amorphous In-Zn oxide (In:Zn = 1:2), O atom (bonded to 2 In and 1 Zn; 2.49 Å from the defect) at an O vacancy (charge +2; the missing O was bonded to 2 In and 2 Zn; nearest metals In at 2.2 Å, Zn at 2.3 Å, Zn at 2.4 Å, In at 2.6 Å and Zn at 3.4 Å) by LAK on r2SCAN geometries (remark: such values missed their lab check; a learned potential made the glass; includes a lasting rearrangement of the glass) => ¹⁷O quadrupolar coupling constant C_Q 5.60 MHz
sublimation 1/2 Ga2(NEt2)2H4(s) → GaC4H12N(g), hypothetical P21/c molecular crystal with 2 formula units in the primitive cell, packing taken from the Al analog by r2SCAN+rVV10//rev-vdW-DF2 (remark: the same calculation in rev-vdW-DF2 missed its lab check on differences between like compounds) => static sublimation energy without vibrational contributions 149.0 kJ/mol, molar enthalpy of sublimation at T = 298 K, taken as the electronic sublimation energy minus 2RT 144.0 kJ/mol
a-InZnO (In:Zn = 1:3), In atom (bonded to 5 O; 2.78 Å from the defect) at interstitial H (charge +1; as a hydroxyl; nearest metals Zn at 2.2 Å, Zn at 2.3 Å, In at 2.7 Å, In at 2.8 Å and Zn at 2.9 Å) by r2SCAN (remark: not checked against measurements; a learned potential made the glass; without the cell's charged background, about 0.2 eV higher per unit of positive charge; with the core hole its sign may differ) => initial-state chemical shift of the In 1s binding energy from its mean in the defect-free film 0.00 eV, In 1s BE shift (initial state only, same atom, defective minus pristine) 0.03 eV
amorphous InGaZnO4 of low density (5.53 g/cm³), O atom (of a hydroxyl; neighbours Zn at 2.01 Å (which has 4 O), Ga at 2.09 Å (5 O), In at 2.25 Å (6 O); H at 0.990 Å; 0.99 Å from the defect) at interstitial H (charge -1; as a hydroxyl; nearest metals Zn at 2.4 Å, Ga at 2.4 Å, Ga at 2.5 Å, Ga at 2.6 Å and In at 2.7 Å) by HSE06 ΔSCF on r2SCAN geometries (remark: a learned potential made the glass; metals trap two of the electrons, and in HSE06 such forms are almost never as stable as charge +1; includes a lasting rearrangement of the glass; without the cell's charged background, about 0.2 eV higher per unit of positive charge) => O 1s chemical shift in binding energy, referenced to the average of all O sites in the defect-free film 0.98 eV
ZnO, Zn vacancy neighboring Si on the Zn site, charge +1, spin 1/2, about C1 symmetry, nucleus: Si with 4 O at 1.62 to 1.67 Å, part of the defect, 5.28 Å from the atom with the most spin by HSE06 => spin-up minus spin-down electron count in the atom's Voronoi cell 0.000 electrons
single N-for-O substitution in an amorphous oxide with cation composition In:Ga:Zn = 2:1:3, at an O site originally bonded to Ga at 1.86 Å, Zn at 1.95 Å, Ga at 1.95 Å, Fermi level at the conduction band minimum, against ½N2 and ½O2 by HSE06 (remark: a learned potential made the glass; not checked against measurements, and a related check on crystals missed; one site in one model) => defect formation energy, q = +1 5.01 eV, defect formation energy, q = -1 3.59 eV
hydroxylated monoclinic HfO2(-111), with 2.3 terminal OH and 2.3 bridging OH per nm², surface O atom (bonded to H and Hf, and to Mg of the adsorbate; accepting an H bond from O; 0.2 Å above the adsorbate-free surface's top heavy atom) beside intact adsorbed MgCp2, coverage 0.76 per nm² by r2SCAN ΔSCF on r2SCAN+rVV10 geometries (remark: its lab check passed, but had no case like this; partly dissociated, with a bond stretched by over 18%) => O 1s core-electron binding energy (CEBE) from the adsorbate-free substrate's vacuum level on a scale anchored to one measured line 536.72 eV, E_B(O 1s) − E_B(substrate O 1s) 1.52 eV, initial-state part of BE(O 1s) − BE(substrate O 1s) 0.39 eV, O 1s XPS shift due to final-state effects, measured from the substrate's own peak 1.13 eV
amorphous oxide with a metal composition of In:Ga:Zn = 1:3:6, Zn atom (with a share of the trapped electrons; neighbours O at 1.97, 1.98 and 2.02 Å; nearest metal Zn at 2.34 Å; 3.72 Å from the defect) at interstitial H (charge -1; as a hydroxyl; nearest metals Zn at 2.4 Å, Zn at 2.5 Å, Ga at 2.8 Å, Ga at 2.9 Å and Zn at 2.9 Å) by r2SCAN (remark: such values missed their lab check; a learned potential made the glass; it may ionize in a larger cell; metals trap two of the electrons, and in HSE06 such forms are almost never as stable as charge +1) => C_Q(⁶⁷Zn) 10.9 MHz, EFG asymmetry parameter η 0.78
monoclinic ZrO2 (No. 14), Zr vacancy neighboring F on the O site, charge -3, on the O site with 3 Zr at 2.05 to 2.16 Å, atom: O with 3 Zr at 2.04 to 2.17 Å, 2.5 Å from the defect by HSE06 ΔSCF on r2SCAN geometries (remark: such values missed their lab check) => oxygen 1s core-electron binding energy minus its value at the same site in the defect-free lattice -1.30 eV, O 1s core-level shift with respect to the site-averaged pristine bulk value -1.05 eV
diamond cubic Si (Fd-3m), In on Si's site, net spin 1 μB at charge 0 and 0 μB at charge -1 by DD-r2SCAN (remark: depends on the cell's size) => configuration coordinate displacement ΔQ for the 0/-1 transition 0.57 amu^½ Å, maximum atomic displacement between charge states 0 and -1 0.03 angstrom
SiClF3* dissociation to SiF3* + Cl* over the hexagonal MoSi2(10-11) surface with Si termination by rev-vdW-DF2 (remark: not checked against measurements) => surface reaction energy ΔE, each adsorbate in its own cell -0.83 eV
*CNH2 → *CNH + *H on Al3Ti(110) (Al-terminated) by optB88-vdW//rev-vdW-DF2 (remark: not checked against measurements) => surface reaction energy ΔE, each adsorbate in its own cell 0.12 eV
InP, interstitial Si atom, growth conditions chosen to minimise the dopant's formation energy, Si chemical potential 0 eV referenced to the element by r2SCAN+rVV10 with HSE06 band edges (remark: a lower state may be missing; the defect may not keep this charge in a larger cell; not checked against measurements) => defect formation energy of the -1 charge state for E_F at the valence band edge 6.15 eV
TiN (No. 225), interstitial F atom, 1 bar F2 atmosphere, in the absence of compound formation by RPBE on rescaled r2SCAN geometries (remark: not checked against measurements) => log10 of the equilibrium concentration of dissolved F in atoms per host atom at 100 °C -42.8, log10 of the equilibrium concentration of dissolved F in atoms per host atom at 400 °C -25.9, log10 of the equilibrium concentration of dissolved F in atoms per host atom at 800 °C -18.1
beta-Si3N4 (P63/m), Cd on Si's site, net spin 1 μB at charge -1 and 0 μB at charge -2 by HSE06 (remark: such values missed their lab check) => 0 K emission peak width (FWHM) for capture of a CBM electron by the -1 charge state 0.60 eV, spectral width of the emission at T = 0 K (h⁺ capture, initial q = -2) 0.51 eV
elementary step CH2OH* + * → CH2* + OH* on Ir(211) by r2SCAN+rVV10//rev-vdW-DF2 (remark: the same calculation in rev-vdW-DF2 missed its lab check) => activation energy from the adsorbed reactant 0.57 eV